DFT-r2SCAN predicts that HfZrN (Pmn21) has a ΔE$_f$ of -1.37 eV/atom.
DFT-PBEsol gives AuS$_2$Sc (#160) (remark: without LO-TO splitting) a maximum zone-center phonon frequency (no LO-TO splitting) of 393 cm-1.
DFT-PBEsol predicts that GaInN$_2$ (#160) (remark: without LO-TO splitting) has a maximum zone-center phonon frequency (no LO-TO splitting) of 682 cm-1.
DFT-r2SCAN gives Co$_4$Ti$_3$Zn (#166) a volume per atom of 12.7 Å³ per atom.
GLLB-SC predicts that ZrO2 (Pca21) (-0.5% biaxial strain in the (010) plane) has a calculated band-gap energy of 7.02 eV. As measured, ZrO2 (phase not stated) has a band gap of 5.8 eV (gate oxide).
BEEF-vdW predicts that CdHgS$_8$Sb$_4$ (#12) has a volume per atom of 26.7 Å³ per atom.
PET-OMAD-S (machine-learned potential) predicts that GaGe$_2$Zr (#139) has a bulk elastic modulus of 105 GPa.
WC predicts that AgAuIn (#166) has a D(E) averaged from about 0.2 eV below to about 0.2 eV above E$_F$ of 0.350 states/eV per atom.
DFT (LDA) gives AlAuNb (#63) a calculated band-gap energy of 0.00 eV.
DFT-PBEsol gives IrC (P63/mmc) a lowest zone-centre optic mode frequency (negative when imaginary) of -885.8 cm-1.
DFT-PBEsol gives NbRu2Al (Fm-3m) a D(E) averaged from about 0.2 eV below to about 0.2 eV above E$_F$ of 0.082 states/eV per atom.
DFT-HSE06 gives GePt$_4$Si$_3$ (#6) (remark: without LO-TO splitting) a maximum zone-center phonon frequency (no LO-TO splitting) of 406 cm-1.
DFT-PBEsol gives AlLuO$_8$Ta$_2$ (#44) a volume per atom of 11.5 Å³ per atom.
DFT-HSE06 predicts that Ca$_5$MgSSe$_5$ (#8) has a volume per atom of 24.8 Å³ per atom.
DFT-PBEsol predicts that NaYOsH6 (F-43m) has a lowest zone-centre optic mode frequency (negative when imaginary) of 158.5 cm-1, an average ε$_∞$ of 5.410, a long-wavelength refractive index n$_∞$ averaged over polarisation directions of 2.326 and a birefringence (n$_e$ − n$_o$) of 0.000.
DFT-r2SCAN predicts that Lu2BiAsO8 (C2) (on the lattice of Lu2BiSbO8) has a lowest zone-centre optic mode frequency (negative when imaginary) of 91.51 cm-1, an average ε$_∞$ of 4.625 and a long-wavelength refractive index n$_∞$ averaged over polarisation directions of 2.151.
WC predicts that C$_2$HfNb$_2$Ta (#156) (on the lattice of TiTaNb2C2) has a D(E) averaged from about 0.2 eV below to about 0.2 eV above E$_F$ of 0.637 states/eV per atom.
vdW-DF-C09 gives Ge$_2$PbSi$_5$ (#121) a lowest zone-centre optic mode frequency (negative when imaginary) of 66.60 cm-1.
DFT-HSE06 predicts that B$_4$HfMo (#71) has a D(E) averaged from about 0.2 eV below to about 0.2 eV above E$_F$ of 0.205 states/eV per atom.
DFT-r2SCAN gives AlCaGa$_3$ (#119) a theoretical density of 4.632 g cm⁻³, an average nearest-neighbour interatomic distance of 2.675 angstrom, a cell length a of 4.283 angstrom, a lattice parameter c of 10.80 angstrom and a mean Al-site bond distance (CN = 8) of 2.814 angstrom.
mBEEF gives Ga$_2$InLuN$_4$ (#156) a CBM effective mass of 0.16 m0.
LDA (VWN) gives AuPd2In (I4/mmm) (remark: doubtful) a ⟨v$_F$⟩ of 9.610 10⁵ m/s.
HSE06+BSE gives Ba$_2$O$_6$SrTe (#148) a binding energy of the lowest zero-momentum exciton of 1.294 eV and a n$_{BSE}$(589 nm) of 1.977.
PET-OMAD-S (machine-learned potential) predicts that CuHg$_2$InTe$_4$ (#121) (remark: without LO-TO splitting) has a maximum zone-center phonon frequency (no LO-TO splitting) of 170 cm-1.
DFT-r2SCAN gives BiBrCl$_5$Li$_2$Rb (#1) an average distance from Br to its 3 nearest neighbors of 2.872 angstrom.
DFT-PBEsol predicts that LuNbO4 (P2/c) has a volume per atom of 11.6 Å³ per atom.
DFT-HSE06 predicts that BeHgGeTe4 (I-4) has a theoretical density of 6.186 g cm⁻³, an average nearest-neighbour interatomic distance of 2.534 angstrom, a cell length a of 6.093 angstrom, a lattice parameter c of 11.46 angstrom and a mean Te-site bond distance (CN = 3) of 2.634 angstrom.
DFT-PBEsol gives AlZr2Ti (P4/mmm) a ΔE$_f$ of -0.20 eV/atom.
DFT-r2SCAN predicts that AgCuIn$_2$Se$_2$Te$_2$ (#1) (+0.75% shear strain between [010] and [100]) has a lowest zone-centre optic mode frequency (negative when imaginary) of 39.91 cm-1.
DFT-PBEsol gives Al$_6$Hf$_4$NbW (#12) a volume per atom of 17.4 Å³ per atom.
DFT-HSE06 gives GeH$_2$Se (#8) (on the lattice of GeSH2) a calculated direct gap E$_g$,dir of 3.341 eV.
DFT-r2SCAN predicts that GeTi$_3$ (#223) has a theoretical density of 5.619 g cm⁻³, an average nearest-neighbour interatomic distance of 2.593 angstrom, a cell length a of 5.037 angstrom and a mean Ge-site bond distance (CN = 12) of 2.816 angstrom.